In₅N₄As [No. 44] by DFT-r2SCAN => density of states within about 0.2 eV of the Fermi level 0.081 states/eV per atom
ordered MoSi₀.₅Ge₀.₅ [No. 38] by DFT-HSE06 => density of states within about 0.2 eV of the Fermi level 0.313 states/eV per atom
Cu₂Ga₃ intermetallic [No. 164] by PBEsol+D3(BJ) => density of states within about 0.2 eV of the Fermi level 0.357 states/eV per atom
PtZn2Al [Pmmn] by r2SCAN+rVV10 => density of states within about 0.2 eV of the Fermi level 0.252 states/eV per atom
ZrV₂S₅Se [No. 8] by r2SCAN+rVV10 => density of states within about 0.2 eV of the Fermi level 0.363 states/eV per atom, spin polarisation near the Fermi level 80.38 %, largest spin moment on one atom 1.163 μB
Hg₄SnSe₅ (mercury tin selenide) [No. 139] by WC+SOC => density of states within about 0.2 eV of the Fermi level 0.339 states/eV per atom
Sc₃Mo intermetallic [No. 71] by LDA (VWN) => density of states within about 0.2 eV of the Fermi level 1.216 states/eV per atom, mean Fermi velocity 2.195 10⁵ m/s
B2 TiRu [Pm-3m], +6.75% shear strain between [001] and [110] by DFT-HSE06 => density of states within about 0.2 eV of the Fermi level 0.163 states/eV per atom, mean Fermi velocity 8.208 10⁵ m/s, energy relative to the unstrained cell 22.80 meV/atom, shear stress 7.602 GPa
Mg₃IrGa₃Ge₂ (magnesium iridium gallium germanide) [No. 189] by DFT-HSE06 (remark: doubtful) => density of states within about 0.2 eV of the Fermi level 0.336 states/eV per atom
Lu2Mn3NiSi4 [C222] by v2-sregTM => density of states within about 0.2 eV of the Fermi level 0.452 states/eV per atom, spin polarisation near the Fermi level -2.50 %, largest spin moment on one atom 1.952 μB
Ti₂Ge (titanium germanide) [No. 139] by DFT-PBEsol => density of states within about 0.2 eV of the Fermi level 0.916 states/eV per atom, Drude plasma energy (mean over directions) 3.839 eV, Drude plasma energy (in the basal plane) 4.071 eV, Drude plasma energy (along c) 3.329 eV, resistivity times mean free path, ρλ (mean over directions) 10.96 10⁻¹⁶ Ω m², resistivity times mean free path, ρλ (in the basal plane) 9.935 10⁻¹⁶ Ω m²
VSnS2Se2 [P-3m1], -2% biaxial strain in the (0001) plane by DFT (LDA) => density of states within about 0.2 eV of the Fermi level 0.342 states/eV per atom, spin polarisation near the Fermi level 27.91 %, largest spin moment on one atom 0.896 μB
MgHfPtZn intermetallic [No. 216], +0.75% biaxial strain in the (001) plane by TM => density of states within about 0.2 eV of the Fermi level 0.441 states/eV per atom, mean Fermi velocity 4.225 10⁵ m/s, energy relative to the unstrained cell 0.636 meV/atom, mean in-plane stress, positive in tension 0.939 GPa
AlRuGa intermetallic [No. 63], on the lattice of MgRuGa by DFT-PBEsol (remark: doubtful: the average over energy may be far from the value at the Fermi level itself, and can even change the other way) => density of states within about 0.2 eV of the Fermi level 0.329 states/eV per atom
ordered GeSSe₀.₅Te₀.₅ [No. 156] by vdW-DF3-opt1 => density of states within about 0.2 eV of the Fermi level 0.399 states/eV per atom
ScSe [P-6m2] by DFT-r2SCAN => density of states within about 0.2 eV of the Fermi level 1.381 states/eV per atom, mean Fermi velocity 2.289 10⁵ m/s, Drude plasma energy (mean over directions) 3.692 eV, Drude plasma energy (in the basal plane) 3.834 eV, Drude plasma energy (along c) 3.391 eV, resistivity times mean free path, ρλ (mean over directions) 10.54 10⁻¹⁶ Ω m²
dicobalt nitride [No. 58] by MS-PBEl => density of states within about 0.2 eV of the Fermi level 0.750 states/eV per atom
Sr₂IrAgC (strontium iridium silver carbide) [No. 123] by DFT-r2SCAN => density of states within about 0.2 eV of the Fermi level 0.335 states/eV per atom, Drude plasma energy (mean over directions) 4.248 eV, Drude plasma energy (in the basal plane) 2.104 eV, Drude plasma energy (along c) 6.729 eV, resistivity times mean free path, ρλ (mean over directions) 20.03 10⁻¹⁶ Ω m², resistivity times mean free path, ρλ (in the basal plane) 71.03 10⁻¹⁶ Ω m²
MoRu2Ni [P4/mmm] by DFT-r2SCAN => density of states within about 0.2 eV of the Fermi level 0.607 states/eV per atom, mean Fermi velocity 4.928 10⁵ m/s
titanium monosulphide [No. 194], -2.4% uniaxial strain along [1-100] by DFT-HSE06 => density of states within about 0.2 eV of the Fermi level 0.282 states/eV per atom, mean Fermi velocity 3.586 10⁵ m/s, energy relative to the unstrained cell 3.200 meV/atom, uniaxial stress, positive in tension -4.057 GPa
LaZn₂HgSi (lanthanum zinc mercury silicide) [No. 107] by optB86b-vdW => density of states within about 0.2 eV of the Fermi level 0.260 states/eV per atom
TiMoN (titanium molybdenum nitride) [No. 129] by DFT-r2SCAN => density of states within about 0.2 eV of the Fermi level 0.557 states/eV per atom
Heusler Co₂MnGa [No. 225], +4.5% uniaxial strain along [111], other dimensions held by DFT-r2SCAN => density of states within about 0.2 eV of the Fermi level 0.891 states/eV per atom, mean Fermi velocity 2.260 10⁵ m/s, spin polarisation near the Fermi level -15.68 %, largest spin moment on one atom 3.138 μB, energy relative to the unstrained cell 25.00 meV/atom, uniaxial stress, positive in tension 13.68 GPa [experimental value: unstrained Co2MnGa (L21, Fm-3m): ordered moment = 3 μB (for Mn)]
Fe7Ga [I4/mmm], +3% biaxial strain in the (110) plane, other dimensions held by DFT-PBEsol => density of states within about 0.2 eV of the Fermi level 0.783 states/eV per atom, spin polarisation near the Fermi level -12.84 %, largest spin moment on one atom 2.422 μB, energy relative to the unstrained cell 20.92 meV/atom, mean in-plane stress, positive in tension 10.05 GPa